Q: What does rev-vdW-DF2 give for SiClCH3 adsorbed on Co/Si-terminated CoSi2(110)?
A: The shortest Si-Co distance (adsorbate Si, surface Co) is 2.22 Å, the shortest Si(adsorbate)–Si(surface) bond length is 2.40 Å, the intra-adsorbate C–H bond length is 1.10 Å, the intra-adsorbate C–Si bond length is 1.88 Å and the intra-adsorbate Si–Cl bond length is 2.11 Å.